Computed values

Compound	Space group	System	Theory	Result
V$_{2}$Sc$_{3}$YB$_{12}$	P6/mmm, hexagonal	spin-orbit: if heavy	r²SCAN	resistivity at 300 K of a square wire 8 nm wide in r2SCAN, with any correction for spin-orbit coupling 31.4 μΩ cm
Sc3B3N	Cmcm	spin-orbit: if heavy	r²SCAN	resistivity at 300 K of a square wire 8 nm wide in r2SCAN, with any correction for spin-orbit coupling 23.4 μΩ cm
CuPd$_{5}$Mg$_{3}$	I4mm, tetragonal	spin-orbit: if heavy	r²SCAN	resistivity at 300 K of a square wire 8 nm wide in r2SCAN, with any correction for spin-orbit coupling 20.5 μΩ cm
Be12BC5	P-3m1	spin-orbit: if heavy	r²SCAN	resistivity at 300 K of a square wire 8 nm wide in r2SCAN, with any correction for spin-orbit coupling 45.4 μΩ cm
Sr6Y2ZrN6	P-31m	spin-orbit: if heavy	r²SCAN	resistivity at 300 K of a square wire 8 nm wide in r2SCAN, with any correction for spin-orbit coupling 42.6 μΩ cm
KCaCu2H6	Fm-3m	spin-orbit: if heavy	r²SCAN	resistivity at 300 K of a square wire 8 nm wide in r2SCAN, with any correction for spin-orbit coupling 29.8 μΩ cm
Ti5Ge3	P63/mcm	-	r²SCAN	resistivity at 300 K of a square wire 8 nm wide in r2SCAN, with any correction for spin-orbit coupling 45.0 μΩ cm; Drude lifetime of the electrons at 300 K in r2SCAN, with any correction for spin-orbit coupling 15.4 fs; phonon-limited resistivity at 77 K by Ziman's formula 6.81 μΩ cm; plasma energy in r2SCAN, with any correction for spin-orbit coupling 2.38 eV; rise of the phonon-limited resistivity with temperature at 300 K in r2SCAN, with any correction for spin-orbit coupling 0.381 % per K; ratio of the highest to the lowest resistivity by direction in r2SCAN, with any correction for spin-orbit coupling 2.09
Ca2BN2	R-3m	spin-orbit: if heavy	r²SCAN	resistivity at 300 K of a square wire 8 nm wide in r2SCAN, with any correction for spin-orbit coupling 43.6 μΩ cm; product of density and phonon-limited resistivity at 300 K 57.6 μΩ cm g/cm³
ScTi2B6	R-3m	spin-orbit: if heavy	r²SCAN	resistivity at 300 K of a square wire 8 nm wide in r2SCAN, with any correction for spin-orbit coupling 20.6 μΩ cm
Y4ZrRuRhN	C2	spin-orbit: if heavy	r²SCAN	resistivity at 300 K of a square wire 8 nm wide in r2SCAN, with any correction for spin-orbit coupling 167.9 μΩ cm
Sc2SiS	Cmcm	-	r²SCAN	resistivity at 300 K of a square wire 8 nm wide in r2SCAN, with any correction for spin-orbit coupling 42.3 μΩ cm; Drude lifetime of the electrons at 300 K in r2SCAN, with any correction for spin-orbit coupling 13.7 fs; phonon-limited resistivity at 77 K by Ziman's formula 4.08 μΩ cm; plasma energy in r2SCAN, with any correction for spin-orbit coupling 3.03 eV; rise of the phonon-limited resistivity with temperature at 300 K in r2SCAN, with any correction for spin-orbit coupling 0.390 % per K; ratio of the highest to the lowest resistivity by direction in r2SCAN, with any correction for spin-orbit coupling 1.75
AlSc$_{3}$B$_{8}$	P6/mmm, hexagonal	spin-orbit: if heavy	r²SCAN	resistivity at 300 K of a square wire 8 nm wide in r2SCAN, with any correction for spin-orbit coupling 34.8 μΩ cm
Ag$_{3}$Mg	Pmmn, orthorhombic	spin-orbit: if heavy	r²SCAN	resistivity at 300 K of a square wire 8 nm wide in r2SCAN, with any correction for spin-orbit coupling 14.5 μΩ cm
Rh8ZnSi3	Pm	spin-orbit: if heavy	r²SCAN	resistivity at 300 K of a square wire 8 nm wide in r2SCAN, with any correction for spin-orbit coupling 65.0 μΩ cm
ScNiZnAl	F-43m	spin-orbit: if heavy	r²SCAN	resistivity at 300 K of a square wire 8 nm wide in r2SCAN, with any correction for spin-orbit coupling 34.5 μΩ cm
AlZrMg$_{2}$B$_{8}$	P6/mmm, hexagonal	spin-orbit: if heavy	r²SCAN	resistivity at 300 K of a square wire 8 nm wide in r2SCAN, with any correction for spin-orbit coupling 16.3 μΩ cm
Sc2AsS	I41/amd	spin-orbit: if heavy	r²SCAN	resistivity at 300 K of a square wire 8 nm wide in r2SCAN, with any correction for spin-orbit coupling 30.2 μΩ cm
Ni$_{2}$Si$_{3}$	P6$_{3}$/mmc, hexagonal	-	r²SCAN	resistivity at 300 K of a square wire 8 nm wide in r2SCAN, with any correction for spin-orbit coupling 19.8 μΩ cm; Drude lifetime of the electrons at 300 K in r2SCAN, with any correction for spin-orbit coupling 12.0 fs; phonon-limited resistivity at 77 K by Ziman's formula in r2SCAN, with any correction for spin-orbit coupling 1.24 μΩ cm; plasma energy in r2SCAN, with any correction for spin-orbit coupling 6.42 eV; rise of the phonon-limited resistivity with temperature at 300 K in r2SCAN, with any correction for spin-orbit coupling 0.387 % per K; ratio of the highest to the lowest resistivity by direction 2.03
Ti$_{4}$Sc$_{3}$Ge$_{2}$N$_{10}$	P$\bar{3}$m1, trigonal	-	r²SCAN	resistivity at 300 K of a square wire 8 nm wide in r2SCAN, with any correction for spin-orbit coupling 81.9 μΩ cm; Drude lifetime of the electrons at 300 K in r2SCAN, with any correction for spin-orbit coupling 4.6 fs; phonon-limited resistivity at 77 K by Ziman's formula in r2SCAN, with any correction for spin-orbit coupling 9.80 μΩ cm; plasma energy in r2SCAN, with any correction for spin-orbit coupling 3.15 eV; rise of the phonon-limited resistivity with temperature at 300 K 0.425 % per K; ratio of the highest to the lowest resistivity by direction in r2SCAN, with any correction for spin-orbit coupling 319.18
Sc$_{7}$MgN$_{8}$	Fm$\bar{3}$m, cubic	spin-orbit: if heavy	r²SCAN	resistivity at 300 K of a square wire 8 nm wide in r2SCAN, with any correction for spin-orbit coupling 64.7 μΩ cm
V2MoN3	P-6m2	spin-orbit: if heavy	r²SCAN	resistivity at 300 K of a square wire 8 nm wide in r2SCAN, with any correction for spin-orbit coupling 23.5 μΩ cm
CuRhMg$_{4}$	P4/mcc, tetragonal	spin-orbit: if heavy	r²SCAN	resistivity at 300 K of a square wire 8 nm wide in r2SCAN, with any correction for spin-orbit coupling 34.5 μΩ cm
InNb$_{2}$Sc$_{2}$C$_{3}$	P6$_{3}$/mmc, hexagonal	spin-orbit: if heavy	r²SCAN	resistivity at 300 K of a square wire 8 nm wide in r2SCAN, with any correction for spin-orbit coupling 26.9 μΩ cm
InBaO	Pmma, orthorhombic	spin-orbit: if heavy	r²SCAN	resistivity at 300 K of a square wire 8 nm wide in r2SCAN, with any correction for spin-orbit coupling 37.7 μΩ cm